DFT results

With r2SCAN meta-GGA, we obtain for a Ga atom (with a share of the trapped electrons; neighbours O at 1.88, 1.91 and 1.93 Å; nearest metal Zn at 2.51 Å; 1.46 Å from the defect) at an O vacancy (charge 0; the missing O was bonded to 1 In, 1 Ga and 1 Zn; nearest metals Ga at 1.5 Å, Zn at 1.7 Å, In at 2.3 Å, Zn at 3.0 Å and Zn at 3.2 Å) in low-density amorphous InGaZnO₄ (5.24 g/cm³) (remark: a learned potential made the glass; the structure isn't a minimum in HSE06) a Δn_s in the atomic sphere relative to the same atom without the defect of 0.11.